Computed values

With r2SCAN, we obtain for gallium substituting for silicon complexed with carbon substituting for silicon (GaSi–CSi) in α-quartz SiO2 (charge -1, C1 symmetry, local vibrational mode: the 4th highest of 5, in a phonon gap) (remark: its lab check passed, but had no case like this) a harmonic wavenumber of 927 cm-1 and a harmonic wavenumber (¹³C in place of ¹²C at the defect's C) of 921 cm-1.

With PBE0-D4//rev-vdW-DF2, we obtain for solid Ti(C5Me5)(C3H3N2)Cl2 (C3H3N2 has SMILES c1cn[n-]c1) (molecular crystal, space group P21/c, 4 formula units per primitive cell) (remark: the same calculation in rev-vdW-DF2 missed its lab check on differences between like compounds) a static sublimation energy (no vibrations) of 112.9 kJ/mol, a sublimation enthalpy at 298 K (estimated as the static energy minus 2RT) of 107.9 kJ/mol and a D4 dispersion part of the static sublimation energy of 110.7 kJ/mol.